{"compound": "Al₂Zn₄Sc₃", "space_group": "C2/m, #12", "method": "DFT (r2SCAN)", "principal component of the electric field gradient at the aluminum site [×10²¹ V/m²]": 2.24, "η_Q(Al)": 0.11, "size of the Al NMR quadrupolar coupling C_Q [MHz]": 7.95, "highest Al NQR frequency [MHz]": 2.38}
{"compound": "MoBi₁₄O₂₄", "space_group": "I4/m, #87", "method": "DFT (r2SCAN)", "principal component of the electric field gradient at the molybdenum site [×10²¹ V/m²]": 57.4, "η_Q(Mo)": 0.00, "size of the Mo NMR quadrupolar coupling C_Q [MHz]": 30.5, "highest Mo NQR frequency [MHz]": 9.16}
{"compound": "CuSrBaGe₃", "space_group": "Fmmm, #69", "method": "DFT (r2SCAN)", "principal component of the electric field gradient at the barium site [×10²¹ V/m²]": 4.35, "η_Q(Ba)": 0.58, "size of the Ba NMR quadrupolar coupling C_Q [MHz]": 24.8, "highest Ba NQR frequency [MHz]": 13.1, "principal component of the electric field gradient at the strontium site [×10²¹ V/m²]": -0.56, "η_Q(Sr)": 0.11}
{"compound": "Ga₃Pd₂Rh₃", "space_group": "Immm, #71", "method": "DFT (r2SCAN)", "principal component of the electric field gradient at the palladium site [×10²¹ V/m²]": 3.58, "η_Q(Pd)": 0.59, "size of the Pd NMR quadrupolar coupling C_Q [MHz]": 57.2, "highest Pd NQR frequency [MHz]": 16.2}
{"compound": "C20H28NiS6", "space_group": "P-1", "method": "r2SCAN+rVV10", "principal component of the electric field gradient at the nickel site [×10²¹ V/m²]": -10.3, "η_Q(Ni)": 0.95, "size of the Ni NMR quadrupolar coupling C_Q [MHz]": 40.4, "highest Ni NQR frequency [MHz]": 23.0}
{"compound": "ZnCeSbN", "space_group": "P4/nmm, #129", "method": "DFT (r2SCAN)", "principal component of the electric field gradient at the zinc site [×10²¹ V/m²]": -0.87, "η_Q(Zn)": 0.00, "size of the Zn NMR quadrupolar coupling C_Q [MHz]": 2.57, "highest Zn NQR frequency [MHz]": 0.772, "principal component of the electric field gradient at the antimony site [×10²¹ V/m²]": 4.02, "η_Q(Sb)": 0.00}
{"compound": "Sc4Ga2O", "space_group": "I4/mmm", "method": "DFT (r2SCAN)", "principal component of the electric field gradient at the gallium site [×10²¹ V/m²]": -2.37, "η_Q(Ga)": 0.00, "size of the Ga NMR quadrupolar coupling C_Q [MHz]": 9.79, "highest Ga NQR frequency [MHz]": 4.89, "principal component of the electric field gradient at the oxygen site [×10²¹ V/m²]": 3.71, "η_Q(O)": 0.00}
{"compound": "Rh₃DySi₂", "space_group": "P6/mmm, #191", "method": "DFT (r2SCAN)", "principal component of the electric field gradient at the rhodium site [×10²¹ V/m²]": 4.85, "η_Q(Rh)": 0.08, "principal component of the electric field gradient at the silicon site [×10²¹ V/m²]": -4.04, "η_Q(Si)": 0.00}